formula	space group	case	theory	remark	result
BiF3	Cmcm	-	r2SCAN+rVV10	-	theoretical direct band gap 5.456 eV
Cu3Co4	R-3m, rhombohedral	-	EAM (force field)	-	B0 144 GPa
Ga5In2PSb6	R3m, rhombohedral	-	r²SCAN	-	mean atomic volume 29.4 A^3/atom
zircon-type hafnium silicate	-	+0.5% biaxial strain parallel to (001)	r²SCAN	-	strain energy 0.589 meV/atom; average in-plane stress (σxx + σyy)/2 (tensile > 0) 2.122 GPa
Hf4B3C	Pm-3m	-	BLYP	doubtful: it includes the strain energy of another functional's geometry	E_form -0.57 eV atom⁻¹
Ni4CoMn3	I4/mmm, tetragonal	-	GGA-PBEsol	-	E_form 0.01 eV atom⁻¹
NbLu2KO6	P2_1/c, monoclinic	-	GGA-PBEsol	-	E_form -2.95 eV atom⁻¹
Cu2RhIrMo4	P4/mmm, tetragonal	-	r²SCAN	-	mean atomic volume 14.1 A^3/atom
Cu2RhTi	I4/mmm, tetragonal	-	r²SCAN	-	mean atomic volume 13.0 A^3/atom
CoCu	Cmmm	at 2 GPa	MACE-MPA-0 (machine-learned potential)	-	mean atomic volume 11.4 A^3/atom
BiTlF6	Fm-3m	+1.2% uniaxial strain along [001]	GGA-PBEsol	doubtful	hole effective mass (harmonic mean over directions) 0.726 mₑ
BiMnCa2O6	C2/m, monoclinic	uniaxial strain ε = -2.4% along [010]	MACE-MPA-0 (machine-learned potential)	-	mean atomic volume 13.0 A^3/atom